[LAK + Landauer transport] Si at the Σ3 (110) twist grain boundary in bcc Mo, substituting for Mo, 1.19 solute atoms per nm² (remark: the same calculation in r2SCAN missed its lab check on pure metals' clean boundaries; may not be converged): specific resistance added to the clean boundary's = 0.138 fΩ m², specific resistance = 0.930 fΩ m², mean electron reflection probability = 50.8 %, Landauer conductance per area = 0.5467 ×10¹⁵ S/m²
[PBEsol + Landauer transport] hydrogen as an impurity at the asymmetrical 70° (10 -6 -4 1)//(8 -6 -2 -9) boundary in h.c.p. ruthenium, putative ground state, 3.97 solutes/nm² (remark: the same calculation in r2SCAN missed its lab check on pure metals' clean boundaries): specific resistance added to the clean boundary's = 0 fΩ m², specific resistance = 0.762 fΩ m², mean electron reflection probability (incident from the (10 -6 -4 1) grain) = 51.6 %, mean electron reflection probability (incident from the (8 -6 -2 -9) grain) = 57.4 %, Landauer conductance per area = 0.7147 ×10¹⁵ S/m²
[r2SCAN + Landauer transport] Σ9(221)[1-10] STGB in CsCl-type NiAl with Cl substituted for Ni, segregant areal density 4.06 nm^-2 (remark: this method missed its lab check on pure metals' clean boundaries; a lower structure may exist; the solute changed the boundary's structure; may not be converged): specific resistance added to the clean boundary's = 1.03 fΩ m², specific resistance = 2.15 fΩ m², mean electron reflection probability = 69.5 %, Landauer conductance per area = 0.3233 ×10¹⁵ S/m²
[r2SCAN + Landauer transport] C at the asymmetric 35.4° grain boundary (1 -4 1)/(-11 -4 5) (Σ27) in fcc Cu, putative ground state, 4.92 solutes/nm² (remark: this method missed its lab check on pure metals' clean boundaries; a lower structure may exist): specific resistance added to the clean boundary's = 0.439 fΩ m², specific resistance = 0.606 fΩ m², mean electron reflection probability = 40.7 %, Landauer conductance per area = 0.6710 ×10¹⁵ S/m²
[r2SCAN + Landauer transport] C interstitial at the Σ9 (221)[1-10] symmetric tilt GB of RuAl (CsCl structure), segregant areal density 1.25 nm^-2 (remark: this method missed its lab check on pure metals' clean boundaries; may not be converged): specific resistance added to the clean boundary's = 0.213 fΩ m², specific resistance = 1.06 fΩ m², mean electron reflection probability = 59.4 %, Landauer conductance per area = 0.5589 ×10¹⁵ S/m²